First-principles data

Q: What does r2SCAN give for the (100) surface of Sc2Ni2In in P4/mbm (3.5 Å film)?
A: The E_vac − E_F is 3.15 eV.

Q: What does r2SCAN give for the (001) surface of WV2O6 in P42/mnm (17.2 Å film) (remark: doubtful: the cells may differ in a second way, such as a distortion that only some of them made, so their differences needn't come from the stated change)?
A: The E_vac − E_F is 3.87 eV.

Q: What does HSE06 give for the (010) face of monoclinic PtNiCu6 in C2/m (5.5 Å slab) (remark: doubtful: the k-mesh, or the interpolation on it, may be too coarse)?
A: The E_vac − E_F is 4.62 eV.

Task: estimate the PBEsol result for the (11-20) face of rhombohedral TiPd4Al3 in R-3m (6.5 Å slab).
Answer: E_vac − E_F 4.62 eV

Q: What does LDA give for the (110) face of cubic NiCuAl2 in Fm-3m (6.2 Å slab)?
A: The E_vac − E_F is 4.96 eV.

Q: What does optB88-vdW give for the (10-10) face of hexagonal PdSn in P6_3/mmc (7.1 Å slab)?
A: The E_vac − E_F is 4.37 eV.

Q: What does PBEsol give for the (111) face of L12 NbRh3 (8.9 Å slab)?
A: The E_vac − E_F is 5.04 eV.

Task: estimate the r²SCAN+rVV10 result for the (110) face of orthorhombic Rb2Co2NiS4 in Fmmm (7.3 Å slab).
Answer: E_vac − E_F 3.78 eV

Q: What does r2SCAN give for the (100) face of tetragonal Sr2SnSb2 in P4/mbm (16.4 Å slab) (remark: doubtful)?
A: The E_vac − E_F is 3.05 eV.

Q: What does LDA give for the (10-10) face of hexagonal Ca3CuIn3Si2 in P-62m (12.5 Å slab)?
A: The E_vac − E_F is 3.28 eV.

Task: estimate the LDA result for the (100) surface of MgZrRh in P4/nmm (16.2 Å film).
Answer: E_vac − E_F 4.11 eV

Q: What does r²SCAN+SOC give for the (010) face of orthorhombic TaNb5Ru6 in Immm (10.3 Å slab)?
A: The E_vac − E_F is 4.05 eV.

Q: What does PBEsol give for the (010) face of monoclinic RbK2SnSb3 in Cm (10.8 Å slab)?
A: The E_vac − E_F is 3.07 eV.

Q: What does r2SCAN give for the (11-20) face of rhombohedral chromium gallium carbide (Cr2GaC) in R3m (4.2 Å slab) (remark: doubtful)?
A: The E_vac − E_F is 4.25 eV.

Q: What does r2SCAN give for the (010) surface of La2RhSn4 in Amm2 (4.6 Å film)?
A: The E_vac − E_F is 3.27 eV.

Q: What does HSE06 give for the (010) face of monoclinic PdNiSn4 in P2_1/c (3.5 Å slab)?
A: The E_vac − E_F is 4.25 eV.